Calculated properties

crystal  system  theory  remark  adsorption-induced vacuum level shift ΔE_vac (relative to the surface without adsorbate) [eV]
monoclinic HfO₂(1̄11) hydroxylated to 2.3 bridged and 2.3 terminal OH groups/nm²  adsorbed product of the step O-H* + (O)2Hf(NMe2)2* → (O)3Hf(NMe2)* + HNMe2 (earlier: Hf(NMe2)4 binds at O-H and loses NMe2 as HNMe2, then the grafted group loses NMe2 as HNMe2 to another O-H), adsorption density 0.76 nm⁻²  r²SCAN on r²SCAN+rVV10 geometries  the product may have lower forms  -0.22
low-cristobalite SiO₂ (101) facet terminated by single silanols at 4.9/nm²  adsorbed product of the step Si-O-H* + HfCl4 → Si-O-HfCl3* + HCl (earlier: SiCl4 binds at O-H and loses Cl as HCl, then H2O replaces the grafted group's Cl with OH, releasing HCl (three times)), adsorption density 0.61 nm⁻²  r²SCAN on r²SCAN+rVV10 geometries  the product may have lower forms  0.37
amorphous Al₂O₃ with a surface fluorine density of 7.2 nm⁻²  intact adsorbed MeOH, adsorption density 0.90 nm⁻²  r²SCAN on r²SCAN+rVV10 geometries  one small patch, and a learned potential made the glass; the surface is metastable, as it has a lower form  -0.97
adsorbate-free Si(100) with buckled Si-Si dimers in a p(2×2) arrangement  reacted N2O (split into N2 (with no bond to the surface) and O (on Si)), adsorption density 0.85 nm⁻²  r²SCAN on r²SCAN+rVV10 geometries  other products may be lower  -0.08